Computed values

- 4H-SiC, missing Si atom, 4H polytype, charge -3, spin 1/2, on the quasi-cubic site of Si, about Cs symmetry, nucleus: C with 3 Si at 1.78 to 1.79 Å, 3.39 Å from the atom with the most spin: DFT-HSE06 Voronoi spin population of the atom 0.016 electrons, local s-channel spin population (PAW-sphere projection) 0.001 electrons, p-orbital spin population in the atom's PAW sphere 0.008 electrons
- Si-I, Cd substitutional, charge +1, spin 3/2, about Td symmetry, nucleus: Si with 3 Si at 2.33 Å and 1 Cd at 2.58 Å, 2.58 Å from the atom with the most spin, mean of 4 alike: DD-PBE0 on HSE06 geometries Voronoi spin population of the atom 0.263 electrons
- monoclinic HfO2 (space group P21/c), C on O's site next to C on O's site, charge -1, spin 1/2, on the O site with 4 Hf at a mean 2.20 Å and the O site with 3 Hf at a mean 2.08 Å, about C1 symmetry, nucleus: Hf with 6 O at 2.07 to 2.27 Å and 1 C at 2.35 Å, 3.7 Å from the atom with the most spin: PBEsol on HSE06 geometries Voronoi spin population of the atom 0.055 electrons
- beta-Si3N4 (space group P6_3/m), Y substitutional on Si, charge 0, spin 1/2, about Cs symmetry, nucleus: Si with 4 N at 1.71 to 1.75 Å, 1.73 Å from the atom with the most spin: PBEsol on HSE06 geometries Voronoi spin population of the atom 0.000 electrons
- rutile GeO2 (space group P4_2/mnm), Cu substitutional on Ge, charge -1, spin 1, about D2h symmetry, nucleus: Cu with 6 O at 1.94 to 1.96 Å, part of the defect and with the most spin: r2SCAN on HSE06 geometries Voronoi spin population of the atom 1.074 electrons
- α-Al2O3, C substitutional on O adjacent to a N substitutional on O, charge +1, spin 1, about C1 symmetry, nucleus: Al with 5 O at 1.84 to 2.00 Å and 1 C at 2.14 Å, 2.14 Å from the atom with the most spin: r2SCAN on HSE06 geometries (remark: the ground state is unsure) Voronoi spin population of the atom 0.075 electrons
- zinc-blende SiGe (space group F-43m), C on Si's site next to a vacancy of Si, an ordered alloy, charge +1, spin 1/2, about Cs symmetry, nucleus: Ge with 1 C at 2.08 Å and 3 Si at 2.44 Å, 3.41 Å from the atom with the most spin: PBEsol on HSE06 geometries (remark: sensitive to the k-mesh) Voronoi spin population of the atom 0.016 electrons
- Si2N2O (space group Cmc21), vacancy of N, charge -2, spin 1/2, about C1 symmetry, nucleus: Si with 1 O at 1.69 Å, 2 N at 1.77 to 1.80 Å and 1 Si at 2.37 Å, 2.37 Å from the atom with the most spin: DD-PBE0 on HSE06 geometries Voronoi spin population of the atom 0.177 electrons
- zinc-blende GaAs (space group F-43m), missing Ga atom adjacent to the H interstitial, charge 0, spin 1, about Cs symmetry, nucleus: As with 3 Ga at 2.44 to 2.47 Å, 3.68 Å from the atom with the most spin: DD-PBE0 on HSE06 geometries (remark: the ground state is unsure) Voronoi spin population of the atom 0.194 electrons
- HfSiO4 (space group I4_1/amd), Ge substitutional on Hf, charge -1, spin 1/2, about C2v symmetry, nucleus: Ge with 6 O at 2.07 to 2.20 Å, part of the defect and with the most spin: DFT-HSE06 (remark: this charge is never the stable one) Voronoi spin population of the atom 0.460 electrons, local s-channel spin population (PAW-sphere projection) 0.444 electrons, p-orbital spin population in the atom's PAW sphere 0.034 electrons
- ordered Hf0.5Zr0.5O2 (space group Pc), Ga substitutional on Hf, polar orthorhombic phase, Hf and Zr in alternate (001) planes, charge 0, spin 1/2, about C1 symmetry, nucleus: Hf with 7 O at 2.03 to 2.28 Å, 4.7 Å from the atom with the most spin: DFT-HSE06 (remark: a lower, rearranged state exists) Voronoi spin population of the atom 0.001 electrons
- cubic Y2O3 (space group Ia-3), vacancy of Y, charge 0, spin 1/2, on the Y site with 6 O at a mean 2.28 Å, about C2 symmetry, nucleus: Y with 6 O at 2.23 to 2.35 Å, 5.02 Å from the atom with the most spin, mean of 2 alike: PBEsol on HSE06 geometries Voronoi spin population of the atom 0.001 electrons
- α-quartz SiO2 (space group P3_221), C substitutional on O adjacent to a C substitutional on Si, charge +1, spin 1/2, about C1 symmetry, nucleus: Si with 3 O at 1.60 to 1.62 Å and 1 C at 1.93 Å, 1.93 Å from the atom with the most spin: r2SCAN on HSE06 geometries Voronoi spin population of the atom 0.003 electrons
- InGaZnO4 (space group P2/m), Cr substitutional on Ga, Ga and Zn ordered in rows, charge +2, spin 1/2, about Cs symmetry, nucleus: Cr with 5 O at 1.63 to 2.15 Å, part of the defect and with the most spin: DD-PBE0 on HSE06 geometries Voronoi spin population of the atom 1.032 electrons
- rutile SnO2 (space group P42/mnm), interstitial O, charge +1, spin 1/2, about C1 symmetry, nucleus: Sn with 6 O at 2.04 to 2.09 Å, 3.41 Å from the atom with the most spin: PBEsol on HSE06 geometries Voronoi spin population of the atom 0.000 electrons
- anatase TiO2, Cu substitutional on Ti, charge -2, spin 1/2, about C2v symmetry, nucleus: Ti with 6 O at 1.85 to 2.01 Å, 3.72 Å from the atom with the most spin, mean of 2 alike: PBEsol on HSE06 geometries Voronoi spin population of the atom 0.014 electrons